Simulation summary

* Fe2Pd2Ni5 (C2/m): GGA-PBEsol density of states N(E) averaged over approximately E_F ± 0.4 eV 0.964 states/eV per atom, spin polarization P close to the Fermi level -53.29 %, polycrystalline shear modulus in the Voigt-Reuss-Hill approximation 87.72 GPa, E_VRH 231.1 GPa, max. Γ phonon freq. (computed cell) 272.6 cm^-1, largest atomic spin magnetic moment 2.888 μ_B
* tetragonal AsFrNa2S4(100) (I-42m), slab thickness = 7.2 Å: HSE electron affinity 2.71 eV
* orthorhombic SSe6Zn7 (Imm2), point defect V(Zn)^× (site 3 of 4), cell size N_atoms = 28: DD-r2SCANH (remark: doubtful: the moment doesn't fit the electron count, so bands are partly filled on this k-mesh) calculated largest E_g near the Fermi energy 1.870 eV, calculated HOMO-LUMO energy gap ΔE_HL 0.000 eV, net spin magnetic moment per cell 1 μ_B, largest atomic spin magnetic moment 0.240 μ_B
* Si3C2Ge (Cm), (010) surface, 9.3 Å film: r²SCAN mean nearest-neighbour (NN) spacing 1.781 Å, distance between the top and bottom atomic planes of the slab 8.251 Å, minimum interatomic distance 1.410 Å
* La2FeAlO6 (I4/m), neutral Al vacancy, 40-atom cell: GGA-PBEsol (remark: not the ground state) mean radial shift ⟨Δr⟩ of the defect's first neighbours (negative if inward) 0.210 Å, maximum change in position of a host atom 0.261 Å
* cubic La-Y-Al compound LaYAl2 (Fm-3m): LDA density of states N(E) averaged over approximately E_F ± 0.4 eV 0.478 states/eV per atom
* Ba2UCoO6 (Fm-3m): LDA+U largest atomic spin magnetic moment 2.266 μ_B
* cubic Zr-Ni-Ag compound ZrNi4Ag (F-43m), point defect Cu(Ag), site fraction 1/4: optB88-vdW (remark: doubtful: it includes the strain energy of another functional's geometry) substitution energy E_sub -0.13 eV
* tetragonal Y-Pt-Zn compound YPt2Zn (P4/mmm), point defect Pt(Zn)^×, 32-site supercell, all Δμ = 0 relative to the elemental phases: PET-MAD-S 1.6 (machine-learned potential) E_form 0.26 eV
* triclinic AsBiSb2Sn2Zn2 (P1): AM05 density of states N(E) averaged over approximately E_F ± 0.4 eV 0.074 states/eV per atom, excess enthalpy over a mechanical mixture of Cc ZnSnAsSb and Cc ZnSnBiSb 6.677 meV per atom
* Mg3Pt7, (100) film, about 14 Å thick ({110} on the underlying cubic axes), with In for the outermost Mg: GGA-PBEsol calculated band gap E_g 0.00 eV
* ZnSiN2 (I-42d), In substituting for Zn, 1 in 8: HSE (remark: doubtful: it includes the strain energy of another functional's geometry) substitution energy E_sub 3.40 eV
* monoclinic Hg3SeTe5Zn3 (Pm), point defect Cd(Hg) (site 2 of 3), site fraction 1/6: r2SCAN0 calculated largest E_g near the Fermi energy 1.679 eV, calculated HOMO-LUMO energy gap ΔE_HL 1.679 eV
* LaYNi4Sn2 (P-6m2), (11-20) surface, 6.5 Å film: vdW-DF density of states N(E) averaged over approximately E_F ± 0.2 eV 0.846 states/eV per atom
* tetragonal Ag2AlBO4(100) (I-4), slab thickness = 9.6 Å: LDA electron affinity 4.87 eV
* trigonal zinc niobium fluoride ZnNbF6 (P312), point defect O(i)^×, 24-site supercell, all Δμ = 0 relative to the elemental phases: r2SCAN+D3(BJ) E_form -4.27 eV
* trigonal barium magnesium copper antimonide Ba3Mg2Cu2Sb4 (P-3m1), point defect Sn(Sb) (4-fold site), site fraction 1/16: GGA-PBEsol (remark: doubtful: the moment doesn't fit the electron count, so bands are partly filled on this k-mesh) net spin magnetic moment per cell 0.525 μ_B, largest atomic spin magnetic moment 0.095 μ_B
* monoclinic CN3Ti4 (P2/c): MACE-MPA-0 (machine-learned potential) lowest q = 0 optical phonon frequency ν_opt (minus sign if imaginary) 170.6 cm^-1
* rhombohedral In8P7Sb (R3m), point defect V(In)^× (site 7 of 8), cell size N_atoms = 48: r²SCAN mean radial shift ⟨Δr⟩ of the defect's first neighbours (negative if inward) -0.486 Å, maximum change in position of a host atom 0.752 Å
* orthorhombic sodium gallium iodide Na2GaI3 (Immm), point defect S(I) (site 2 of 2), site fraction 1/27: r²SCAN net spin magnetic moment per cell 1 μ_B, largest atomic spin magnetic moment 0.115 μ_B
* RhPt8Pd2 (C2/m), (100) surface, 6.8 Å film: WC electron work function 5.07 eV
* tetragonal scandium vanadium rhodium boride Sc2VRh5B2 (P4/mbm), point defect Zr(V), site fraction 1/4: r²SCAN (remark: doubtful) substitution energy E_sub -0.75 eV
* tetragonal tin sulfide SnS2 (I4_1/amd), point defect Ge(S), site fraction 1/16: LDA (remark: doubtful) net spin magnetic moment per cell 0.001 μ_B
* orthorhombic hafnium molybdenum nitride HfMoN2 (Pnma): GGA-PBEsol lowest q = 0 optical phonon frequency ν_opt (minus sign if imaginary) 87.85 cm^-1
* SrTiF6 (R-3m), (11-20) surface, 7.2 Å film: GGA-PBEsol specific surface energy 0.06 J/m2
* orthorhombic Mg-Ni-In compound MgNiIn(010) (Pnma), slab thickness = 10.7 Å: rMS-RPBEl density of states N(E) averaged over approximately E_F ± 0.2 eV 0.504 states/eV per atom
* hexagonal vanadium silver gallium carbide V4AgGaC2(11-20) (P-6m2), slab thickness = 5.8 Å: r²SCAN mean nearest-neighbour (NN) spacing 2.118 Å, distance between the top and bottom atomic planes of the slab 4.542 Å, minimum interatomic distance 1.871 Å
* Ga6AlP4As3 (Imm2), neutral As-on-Ga antisite (site 2 of 6), 28-atom cell, from the pure elements: SevenNet-0 (machine-learned potential) E_form 1.25 eV
* triclinic As5P3 (P1): r2SCAN+D3(BJ) bulk modulus B_0 33 GPa
* tetragonal titanium sulfide TiS2 (I4_1/amd), point defect I(S), site fraction 1/16: PET-OMAD-S+D3(BJ) (machine-learned potential) substitution energy E_sub 0.26 eV
* indium hafnium oxide In2HfO5, film with its surfaces parallel to the (001) planes, ~11 Å thick, indexed on the ordered crystal's axes, outermost In replaced by Sc: HSE calculated E_g (direct) 4.519 eV
* monoclinic gallium aluminum antimonide GaAl3Sb4 (Pm), point defect Si(Ga), site fraction 1/4: r2SCAN+rVV10+SOC (remark: doubtful: it includes the strain energy of another functional's geometry) substitution energy E_sub 1.60 eV